DFT results

Within MACE-MPA-0 (machine-learned potential), a neutral Cu-on-Ag antisite defect in W2Ag2CuAl3 in P4mm, tetragonal (32-atom supercell, referenced to the pure elements) is found to have an E_form of -1.16 eV. MgPt2Si2 in C2/m, monoclinic was studied in WC, where its D(E) averaged from about 0.4 eV below to about 0.4 eV above EF equals 0.281 states/eV per atom. A (100)-oriented surface of TlAlPo2 in I4/mcm, tetragonal (8.6 Å slab) was studied in SCAN+rVV10, where its ionization potential equals 5.40 eV. Within MS-B86bl, Y8As4PSe3 in R-3m, rhombohedral is found to have a D(E) averaged from about 0.4 eV below to about 0.4 eV above EF of 0.284 states/eV per atom. Within DFT (PBEsol), a neutral Y-on-In antisite defect (next to 6 Pd) in YPtPdIn in P-3m1, trigonal (supercell of 32 atoms) is found to have a D(E) averaged from about 0.4 eV below to about 0.4 eV above EF of 0.507 states/eV per atom. Within r2SCAN+rVV10, an Au substitutional on Al in ZnAl2O4 spinel (1 in every 16 substituted) is found to have a net spin magnetic moment per cell of 2 μB and a maximum spin magnetic moment on a single atom of 0.892 μB. Within TM, a (001)-oriented surface of HfPd2Au6 in C2/m, monoclinic (12.3 Å slab) (remark: doubtful: it includes the strain energy of another functional's geometry) is found to have a specific surface energy of 1.47 J m⁻². Ba2Zr3O8 in C2/m, monoclinic was studied in MACE-MPA-0 (machine-learned potential), where its ΘD (elastic) equals 345.5 K. Within r2SCAN meta-GGA, a neutral Sc-on-Cu antisite defect (site 3 of 3) in MgSc6Cu5 in Cmmm, orthorhombic (supercell of 36 atoms) is found to have a mean outward NN displacement Δr around the defect of 0.160 Å and a maximum host-atom displacement of 0.237 Å. A (010)-oriented surface of Sc3As2S in Immm, orthorhombic (10.7 Å slab) was studied in r2SCAN meta-GGA, where its avg. NN distance rNN equals 2.629 Å, its distance between the top and bottom atomic planes of the slab equals 8.388 Å and its closest atom–atom distance equals 2.546 Å. An As substitutional on W in wolframite NiWO4 (25% As-doped) was studied in ωB97X (remark: not the ground state; doubtful: the run may have ended in a false, metastable or unconverged electronic or spin state), where its calculated largest energy gap near the Fermi level equals 2.105 eV and its calculated HOMO-LUMO energy gap ΔEHL equals 0.000 eV. Measurements on undoped NiWO4 (wolframite, P2/c) find a band gap of 2.97 eV. Within r2SCAN meta-GGA, Hf4Ti2OsRu in P4/mmm, tetragonal is found to have a calculated band-gap energy of 0.00 eV.